First-principles data

With transition-state theory on HSE06-D3(BJ) on r2SCAN+rVV10 geometries, we obtain for the system of one N<sub>2</sub> molecule and an unsupported graphene layer with a benzene-like C6 unit cut out and each of the 6 rim atoms functionalized with one H (remark: not checked against measurements; rough, by a factor of ten or more; no tunnelling) a log10 of the through-sheet barrier-crossing rate (s⁻¹ per pore, from the gas phase at 1 bar, 25 °C) of -29.3 and a log10 of the through-sheet barrier-crossing rate (s⁻¹ per pore, from the gas phase at 1 bar, 400 °C) of -10.0.
With rev-vdW-DF2 on r2SCAN+rVV10 geometries, we obtain for single Ag atom on freestanding 1T-SnS<sub>2</sub> monolayer with two S vacancies at nearest sites on opposite faces (remark: not checked against measurements) a penetration barrier through the sheet from the landing site of 0.70 eV and a barrier to cross the sheet from its most stable binding site of 0.79 eV.